Calculated properties

When SrCaNiF6 (P-31c) is calculated with DFT-HSE06, the calculated direct band gap is 6.62 eV.